First-principles data

When the gas-phase reaction SbH2(vinyl) → SbH3 + C2H2 is calculated with ωB97M-V//PBE0-D3(BJ) (remark: not checked against measurements), the ΔH(298 K) of reaction is 148.1 kJ/mol, the Gibbs free energy of reaction at 298 K and 1 bar is 110 kJ/mol, the Gibbs free energy of reaction at 500 K and 1 bar is 84 kJ/mol and the Gibbs free energy of reaction at 700 K and 1 bar is 57 kJ/mol.
When the deprotonation of aqueous [Fe(C₂H₃N₃)(H₂O)₅]³⁺ to give [Fe(C₂H₃N₃)(OH)(H₂O)₄]²⁺ and H⁺ (ligand, in any protonation state: 1,2,4-triazole) is calculated with ωB97M-V/SMD//B3LYP-D4 with 12 explicit outer waters (remark: this method missed its lab check; the method's mean absolute error on like measurements is 1.6 log units), the −log₁₀ K_a (T = 25 °C) is 1.2 and the Δ_rG⦵(25 °C) is 7.0 kJ/mol.